We ran r2SCAN on CaAl$_4$As$_4$Se (R3m, no. 160) (remark: without LO-TO splitting) and found that its maximum zone-center phonon frequency (no LO-TO splitting) is 382 cm⁻¹.

When CaCo$_2$SiPb (I4mm, no. 107) is calculated with PBEsol (remark: without LO-TO splitting), the maximum zone-center phonon frequency (no LO-TO splitting) is 416 cm⁻¹.

When InAl4NAs4 (R3m) (on the lattice of InGa4NAs4) is calculated with PBEsol (remark: without LO-TO splitting), the maximum zone-center phonon frequency (no LO-TO splitting) is 681 cm⁻¹.

We ran PET-OMat-S (machine-learned potential) on In$_3$GaSbAs$_3$ (P3m1, no. 156) (remark: without LO-TO splitting) and found that its maximum zone-center phonon frequency (no LO-TO splitting) is 222 cm⁻¹.

We ran HISS on Pd2AgZn (Fm-3m) (at 12 GPa) (remark: without LO-TO splitting) and found that its maximum zone-center phonon frequency (no LO-TO splitting) is 227 cm⁻¹.

We ran r2SCAN on ScTi$_5$ (P$\bar{6}$2m, no. 189) (on the lattice of ScZr5) (remark: without LO-TO splitting) and found that its maximum zone-center phonon frequency (no LO-TO splitting) is 195 cm⁻¹.

When CaAu$_2$Al (R$\bar{3}$m, no. 166) is calculated with PBEsol (remark: without LO-TO splitting), the maximum zone-center phonon frequency (no LO-TO splitting) is 279 cm⁻¹.

When Rh$_2$PdZn$_3$ (P4/mmm, no. 123) (+1% biaxial strain in the (100) plane) is calculated with PBEsol (remark: without LO-TO splitting), the maximum zone-center phonon frequency (no LO-TO splitting) is 228 cm⁻¹.

When RuNiZn$_2$ (P4/mmm, no. 123) (on the lattice of FeNiZn2) is calculated with r2SCAN (remark: without LO-TO splitting), the maximum zone-center phonon frequency (no LO-TO splitting) is 275 cm⁻¹.

When PdIn (Pm-3m) (+1% biaxial strain in the (111) plane) is calculated with PET-MAD-S 1.6 (machine-learned potential) (remark: without LO-TO splitting), the maximum zone-center phonon frequency (no LO-TO splitting) is 139 cm⁻¹.

When La$_2$LuO$_3$ (P$\bar{3}$m1, no. 164) is calculated with MACE-MPA-0 (machine-learned potential) (remark: without LO-TO splitting), the maximum zone-center phonon frequency (no LO-TO splitting) is 365 cm⁻¹.

We ran PBEsol on Sc$_3$Se$_2$P$_2$ (C2/m, no. 12) (remark: without LO-TO splitting) and found that its maximum zone-center phonon frequency (no LO-TO splitting) is 322 cm⁻¹.